DFT results

1. tetragonal TiPbO₃ in P4mm, tetragonal: DD-PBE0 onset of strong absorption (10 per μm) 4.764 eV, reflectance at 589 nm 16.98 %, refractive index at 589 nm 2.402, extinction coefficient at 589 nm 0.000, refractive index at 193 nm 2.918, extinction coefficient at 193 nm 1.623 [experiment: refractive index 2.75 (tetragonal, at 589 nm)]
2. rutile GeO₂: SCAN onset of strong absorption (10 per μm) 4.903 eV, reflectance at 589 nm 11.51 %, refractive index at 589 nm 2.027, extinction coefficient at 589 nm 0.000, refractive index at 193 nm 2.271, extinction coefficient at 193 nm 0.284 [experiment: refractive index 2.05 (tetragonal, rutile)]